Simulation summary

Calculations on AlInCu2Se4 (I-4) with DFT-r2SCAN yield an in-plane (ab) hole effective mass of 1.1 mₑ and an effective mass of holes in the c direction of 0.96 mₑ.
With DFT-r2SCAN, we obtain for Ni4Co3Cr (I4/mmm) a width of the photon-energy range with hyperbolic dispersion of 0.00 eV and a mean imaginary dielectric constant ε₂ due to interband transitions at wavelengths of 800 to 2500 nm of 61.
Calculations on Fe3Ni12Si (P4/mmm) with DFT-r2SCAN yield an average net Bader charge per Fe atom of 0.53 e, an average net Bader charge per Ni atom of -0.17 e and an average net Bader charge per Si atom of 0.39 e.
With DFT-r2SCAN, we obtain for Hf2UCa3N6 (C2/m) a Hf–N nearest-neighbor distance of 2.26 angstrom, a U–N nearest-neighbor distance of 2.28 angstrom and a Ca–N nearest-neighbor distance of 2.49 angstrom.
Calculations on C14H6Cl2F4N6 (P21/c) with r2SCAN+rVV10 yield a C 2p electron count per atom (filled states) of 2.5, an occupied C 2p band center relative to the valence band maximum of -5.72 eV, a H 1s electron count per atom (filled states) of 0.6, an occupied H 1s band center relative to the valence band maximum of -7.17 eV, a N 2p electron count per atom (filled states) of 3.4 and an occupied N 2p band center relative to the valence band maximum of -4.81 eV.
With DFT-r2SCAN, we obtain for Cu3MgSc2 (P-3m1) a Mg–Cu nearest-neighbor distance of 2.72 angstrom and a Sc–Cu nearest-neighbor distance of 2.74 angstrom.
With DFT-r2SCAN, we obtain for Ba2CuAu3Al4 (P-4m2) a partial DOS of Ba 5d states at EF per eV and Ba atom of 0.78, a partial DOS of Cu 3d states at EF per eV and Cu atom of 0.12, a partial DOS of Au 5d states at EF per eV and Au atom of 0.093 and a partial DOS of Al 3p states at EF per eV and Al atom of 0.83.
With DFT-HSE06, we obtain for GaPdCsF6 (P312) a calculated VBM–CBM gap of 4.2 eV.
Calculations on W2TiB2 (P4/mbm) with DFT-r2SCAN yield an average net Bader charge per Ti atom of 1.32 e, an average net Bader charge per W atom of 0.44 e and an average net Bader charge per B atom of -1.10 e.
Calculations on AlZnPt2 (P4/mmm) with DFT-r2SCAN yield an absolute value of the nuclear quadrupole coupling constant of aluminum of 2.90 MHz and a frequency of the uppermost Al NQR line of 0.871 MHz.
With DFT-r2SCAN, we obtain for Al3IrY10 (P63/mmc) an Y–Ir nearest-neighbor distance of 2.79 angstrom and an Y–Al nearest-neighbor distance of 3.06 angstrom.
Calculations on PtPdLaCa (Amm2) with DFT-r2SCAN yield a heat of formation of -1.0 eV/atom.
With DFT-r2SCAN, we obtain for ZnNi2Mg (Fm-3m) a free-carrier plasma frequency of 6.18 eV, a root-mean-square Fermi velocity of 7.48 ×10⁵ m/s, a figure of merit ρ0λ of 10.1 ×10⁻¹⁶ Ω m² and a transport spin polarization of 43 %.
Calculations on the Mössbauer hyperfine parameters of 193Ir in IrMgSc (I4mm) with DFT-r2SCAN yield an Ir IS vs. Ir metal of 0.95 mm/s.
With r2SCAN+U, we obtain for K2InNpCl6 (C2/m) a net magnetic moment μ of 0.4 Bohr magnetons per atom.
With r2SCAN+rVV10, we obtain for RhBa6N2I3 (C2/m) an average net Bader charge per Ba atom of 1.27 e, an average net Bader charge per Rh atom of -1.53 e, an average net Bader charge per N atom of -1.84 e and an average net Bader charge per I atom of -0.80 e.
Calculations on Yb2Sn (P63/mmc) with DFT-r2SCAN yield an intensity reflection coefficient at 450 nm of 55 %, an intensity reflection coefficient at 550 nm of 53 %, an intensity reflection coefficient at 633 nm of 48 % and an intensity reflection coefficient at 650 nm of 47 %.
Calculations on gadolinium orthoaluminate (GdAlO3) (R-3c) with r2SCAN shifted to the HSE06 gap yield a direct optical absorption onset E_onset at 1 μm⁻¹ of 6.58 eV, a calculated absorption onset relative to the band gap of 0.01 eV, a direct optical absorption onset E_onset at 10 μm⁻¹ of 6.70 eV, an α_direct at λ = 589 nm of 0.00 per μm and a limiting efficiency of a 0.5-micrometre-thick solar cell based on the direct absorption spectrum of 0.0 %.
With DFT-r2SCAN, we obtain for CrMn2Ni9 (P4/mmm) a free-carrier plasma frequency of 3.77 eV, a root-mean-square Fermi velocity of 3.36 ×10⁵ m/s, a figure of merit ρ0λ of 13.3 ×10⁻¹⁶ Ω m², a minimum plasma frequency of 3.35 eV, a maximum Drude plasma frequency of 3.96 eV and an electrical resistivity times electron mean free path (ρ·λ) for transport along the best axis of 11.8 ×10⁻¹⁶ Ω m².
With r2SCAN+rVV10, we obtain for Nd2NI3 (C2/m) an average volume per atom of 33 Å³/atom.
Calculations on Ba6O3NF2 (C2/m) with DFT-r2SCAN yield a DOS at the Fermi level of 0.20 per eV per atom.
With r2SCAN+rVV10 shifted to the HSE06 gap, we obtain for H3SI (R3m) a direct optical absorption onset E_onset at 1 μm⁻¹ of 4.80 eV, a calculated absorption onset relative to the band gap of 0.05 eV, a direct optical absorption onset E_onset at 10 μm⁻¹ of 4.93 eV, an α_direct at λ = 589 nm of 0.00 per μm and a limiting efficiency of a 0.5-micrometre-thick solar cell based on the direct absorption spectrum of 0.0 %.
Calculations on AlBa3N3 (P63/m) with DFT-r2SCAN yield a shear modulus G of 17.0 GPa, a Young's modulus of 43.6 GPa, a Poisson's coefficient ν of 0.28, a ρ of 4.92 g cm⁻³, an incompressibility K of 26.6 GPa and a universal anisotropy of 1.5.
With r2SCAN+rVV10, we obtain for AlY5Te4 (I4/m) a free-carrier plasma frequency of 3.47 eV, a root-mean-square Fermi velocity of 6.24 ×10⁵ m/s, a figure of merit ρ0λ of 25.7 ×10⁻¹⁶ Ω m², a minimum plasma frequency of 3.27 eV, a maximum Drude plasma frequency of 3.85 eV and an electrical resistivity times electron mean free path (ρ·λ) for transport along the best axis of 21.1 ×10⁻¹⁶ Ω m².